Computed values

Compound	System	Theory	Remark	Result
InGaZnO4 in a low-density amorphous state at 5.24 g/cm³	O atom (neighbours Ga at 1.98 Å (which has 5 O), In at 2.19 Å (4 O), In at 2.21 Å (5 O), In at 2.23 Å (5 O); 2.47 Å from the defect) at an O vacancy holding two H (charge 0; as two H on metals; the missing O was bonded to 2 In and 1 Ga; nearest metals Ga at 1.8 Å, In at 2.3 Å, In at 2.4 Å, Ga at 3.2 Å and Ga at 3.4 Å)	HSE06 ΔSCF on r2SCAN geometries	not checked against measurements; a learned potential made the glass	O 1s XPS binding energy shift vs. the mean over O atoms in the defect-free film 0.39 eV
amorphous In-Zn oxide (In:Zn = 1:2)	Zn atom (bonded to 4 O; 3.72 Å from the defect) at interstitial H (charge -1; as a hydroxyl; nearest metals Zn at 2.5 Å, Zn at 2.5 Å, In at 2.5 Å, Zn at 2.6 Å and Zn at 2.8 Å)	r2SCAN meta-GGA	not checked against measurements; a learned potential made the glass; metals trap two of the electrons, and in HSE06 such forms are almost never as stable as charge +1; without the cell's charged background, about 0.2 eV higher per unit of positive charge; with the core hole its sign may differ	Zn 1s BE shift (initial state only) vs. mean Zn BE of the defect-free film -0.31 eV; initial-state zinc 1s core-electron binding energy minus that of the same atom without the defect -0.43 eV
bare (110) face of tungsten	reaction AlMe3 → AlMe2* + Me* (AlMe3 = trimethylaluminium) at a full inhibitor layer of butanethiol (bound by BuSH → C4H9* + S* + ½ H2; 2.7 per nm²), less one molecule per cell,, cell footprint 1.48 nm², gas pressure set to 10 Pa	transition-state theory on r2SCAN+rVV10	not checked against measurements; from a constrained structure, not a true saddle; the product can fall back, so it assumes a further step that takes 1 s; with estimated vibrations	lg(r_net / s⁻¹) per site, competing pathways excluded, T = 150 °C 4.2; lg(r_net / s⁻¹) per site, competing pathways excluded, T = 250 °C 3.6; lg(r_net / s⁻¹) per site, competing pathways excluded, T = 350 °C 3.0
monoclinic HfO2, space group P21/c, with Ca on 6.25% and Mo on 6.25% of cation sites	no applied stress, one SQS realization with cell contents Hf28Ca2Mo2O64	GGA-PBEsol	-	mean strain-clamped static permittivity, electronic plus ionic 20.3; lowest principal static dielectric constant at constant strain 16.4; intermediate principal static dielectric constant (strain-clamped) 21.4; ε_max^S (static, largest principal value) 23.0
antipolar Pbca-ZrO2 with 3.12% of the host cations replaced by indium and 3.12% by niobium	no applied stress, one SQS realization with cell contents Zr30InNbO64	r2SCAN+rVV10	-	volume per cation 33.58 Å^3
Σ41 (540)[001] symmetric tilt grain boundary in bcc Mo	-	LAK + Landauer transport	the same calculation in r2SCAN missed its lab check	area-normalized resistance 0.552 fΩ m²; mean electron reflection probability 38.4 %; Landauer conductance per unit area 0.6950 ×10¹⁵ S/m²
amorphous In-Ga-Zn-O (In:Ga:Zn = 1:2:1)	Ga atom (bonded to 5 O; 3.20 Å from the defect) at interstitial H (charge -1; as H on metal; nearest metals Zn at 1.6 Å, Ga at 1.8 Å, In at 3.1 Å, Ga at 3.2 Å and Ga at 3.2 Å)	r2SCAN meta-GGA	such values missed their lab check; a learned potential made the glass; usually not the lowest form at this charge	nuclear quadrupole coupling constant C_Q of ⁷¹Ga 13.2 MHz; electric field gradient asymmetry parameter 0.58
isolated neutral Ar–Mn diatomic system	zero of energy at infinitely separated atoms, lowest electronic state obtained	scalar-relativistic ωB97M-V	not checked against measurements	pair interaction energy at an interatomic distance of 0.5 Å 893.3 eV; pair interaction energy at an interatomic distance of 0.6 Å 522.7 eV; pair interaction energy at an interatomic distance of 0.7 Å 300.5 eV; pair interaction energy at an interatomic distance of 0.8 Å 175.4 eV; pair interaction energy at an interatomic distance of 0.9 Å 110.3 eV; pair interaction energy at an interatomic distance of 1 Å 74.29 eV
clean (10-10)-oriented GaN with a lone indium atom in the closest of the like top-layer sites not bonded to the reaction site	reaction Ga(CH3)3(g) → Ga(CH3)2* + CH3* (dissociative adsorption; Ga(CH3)2 goes to the N atom and CH3 to the Ga atom) at two bonded surface atoms (bare Ga and bare N), in-plane supercell area 1.32 nm²	RPBE//r2SCAN+rVV10	not checked against measurements	adsorption energy before reaction (negative if bound) -0.22 eV; reaction energy from separated reactants to product -1.11 eV
additional C atom in a-Ta36Si14N50	in one cell, at the most stable site, with nearby atoms Si 1.94, Si 1.95, Ta 2.12, Ta 2.15, Ta 2.47 Å away	r2SCAN meta-GGA	a learned potential made the glass	ν_min of the three C modes (host fixed) 423 1/cm; C vibrational frequency (host atoms fixed, middle of three modes) 669 1/cm; highest of the three C vibrational frequencies with host atoms fixed 699 1/cm
N monovacancy near the interface of h-BN-capped monolayer WSe2	1.9 Å into the h-BN from interface 1, total charge +1, reaction: the N vacancy + H2 → 2 H on its cations	HISS	one path at one site in one model; an end point may not be fully relaxed; may include a change elsewhere in the stack; not checked against measurements	ETS − EIS 0.17 eV; activation energy of the reverse reaction 2.23 eV; energy of the final state relative to the initial state -2.06 eV
slab model of the orthorhombic Pca21 HfO2 (101) surface (free-standing, 8 cation layers)	polar axis: c, biaxial strain: -1.5%, adsorbates: none, face labels: by as-cut polarization	one-shot HSE06 on r2SCAN+rVV10 orbitals and geometries	not checked against measurements	bulk energy change from the unstrained monoclinic (P21/c) phase to the parent crystal at the slab's strain 94.5 meV per cation
H⁺ release from [Au(H2O)4]³⁺ to form [Au(OH)(H2O)3]²⁺ in aqueous solution	-	ωB97M-V/SMD//B3LYP-D4 with no outer waters and a literature proton hydration energy	this method missed its lab check; the method's mean absolute error on like measurements is 4.1 log units	pKa (25 °C) -19.7; standard molar Gibbs energy of reaction at 25 °C -112.4 kJ/mol
clean α-Al2O3(0001)	O atom (bonded to C, and to Al of the surface; one of 3 alike) of intact adsorbed W(CO)6, at a coverage of 0.73/nm²	r2SCAN+rVV10	-	interatomic distance between bonded O and C atoms 1.15 Å; adsorbate–surface O–Al bond length 2.11 Å; z − z(top heavy atom of the adsorbate-free surface) 2.2 Å
the gas-phase reaction SiH(CH3)3 → SiH(CH3)2 + CH3	-	optB88-vdW//PBE0-D3(BJ)	not checked against measurements	enthalpy of reaction at 298 K 362.7 kJ/mol
(332)[1-10] symmetrical tilt grain boundary in C11b WSi2	-	GGA-PBEsol	not checked against measurements	excess energy of the grain boundary per unit area 1.902 J m-2
non-crystalline In-Zn oxide of metal composition In:Zn = 1:3	hydroxyl's H at interstitial H (charge +1)	LAK on r2SCAN geometries	such values missed their lab check, which had only other elements; a learned potential made the glass; some sites include a lasting rearrangement of the glass	unsigned quadrupolar coupling C_Q of the ²H nucleus, average of 15 sites 0.217 MHz; min. absolute ²H QCC (C_Q, 15 sites) 0.130 MHz; maximum magnitude of the ²H quadrupolar coupling constant C_Q over 15 sites 0.296 MHz; 1σ spread in the magnitude of C_Q(²H) across 15 sites 0.052 MHz; mean magnitude of the ²H quadrupolar coupling constant C_Q over the 3 sites whose O is bonded to 1 In and 2 Zn 0.252 MHz; size of the quadrupole coupling C_Q of ²H (mean over the 9 sites where its O is bonded to 3 Zn) 0.212 MHz
bare Co(0001)	band of the Co-S stretch of S bonded to C and three Co (mixed with the motion of the slab's own bonds; one mode per cell) at the reacting site after the step EtSH → SEt* + H* (EtSH dissociates at a bond to H), 0.8 nm² cell	r2SCAN+rVV10	not checked against measurements; the product may have lower forms	out-of-plane IR intensity per cell 0.0 km/mol
the reaction CCHCH2CCCH2CHC* + O* → CCHCH2CCCHCHC* + OH* on Rh(211)	-	harmonic transition-state theory on r2SCAN+rVV10//rev-vdW-DF2	the same calculation in rev-vdW-DF2 missed its lab check on barriers; the slab's lower magnetic state isn't used	common logarithm of the rate constant of the forward reaction in s⁻¹ per site, at 200 °C and unit coverages 3.8; common logarithm of the rate constant of the forward reaction in s⁻¹ per site, at 300 °C and unit coverages 5.4; common logarithm of the rate constant of the forward reaction in s⁻¹ per site, at 400 °C and unit coverages 6.5; log10(k_rev/s⁻¹) at 300 °C, per site at unit coverages -1.4
the reaction cyclo[C(CH2CH3)(O)CHCHCHCH]* → cyclo[C(CH2CH3)(O)CHCCHCH]* + H* on Ir(211)	-	harmonic transition-state theory on RPBE//rev-vdW-DF2	-	log10 kf(200 °C) in s⁻¹ 3.3; log10 kf(300 °C) in s⁻¹ 5.0; log10 kf(400 °C) in s⁻¹ 6.2; log10(k_rev/s⁻¹) at 300 °C, per site at unit coverages 8.0
monoclinic Ga2O3	Te_O defect, O site type: 3 × Ga at mean 1.91 Å, spin polarization 0 μB at q = +6 and 1 μB at q = +5, metastable minimum used for q = +6	HISS	it has rearranged away from the named sites; the same atoms are lower as another defect; one charge is never the lowest (negative U); an unsure charge correction; such values missed their lab check	vertical photoluminescence energy for electron capture at charge +6 1.30 eV; vertical absorption energy for exciting an electron from the defect at charge +5 to the conduction band 5.31 eV
the gas-phase reaction Zn(OiPr)2 + HF → ZnF(OiPr) + iPrOH	-	r2SCAN-D4//PBE0-D3(BJ)	not checked against measurements; the saddle lies below the separated products; the reactants first form a complex; the barrier from the reactants' complex may be much higher	ΔH^‡ at 298 K for one step, referenced to isolated reactants -60.0 kJ/mol
thermally driven ALD of RhAl by alternating exposure of the mixed aluminum/rhodium-terminated RhAl(110) surface to RhCl3 and then Al(CH3CH(CH2)CH3)3	doses: 10 Pa for 2 s then 100 Pa for 10 s, with 5 s purges	a mean-field microkinetic model on rev-vdW-DF2 (worse than guessing on published processes)	this model missed its lab check; growth from the precursor alone may be false; saturation is unsure, as dense layers rebuild the surface; unlimited, CVD-like growth from an endless supply of gas, off the film's composition, with solid C favoured; the co-reactant alone keeps depositing its own metal; growth may be false, as a reactant would probably just condense	net Al GPC at 300 °C 170 atoms/nm²; net Rh GPC at 300 °C 85 atoms/nm²; net Al GPC at 400 °C 5800 atoms/nm²; net Rh GPC at 400 °C 2400 atoms/nm²
adsorbate-free Al (111) facet	surface Al atom (bonded to 9 Al, and to N of the adsorbate; 0.2 Å above the adsorbate-free surface's top heavy atom; one of 2 alike) beside intact adsorbed NH2, at a coverage of 0.91/nm²	RPBE ΔSCF on r2SCAN+rVV10 geometries	its lab check passed, but had no case like this	Al 2p3/2 binding energy (referenced to the Fermi level, calibrated to one measured line) 73.06 eV; binding energy offset of the aluminum 2p3/2 photoemission peak from the substrate's own peak 0.42 eV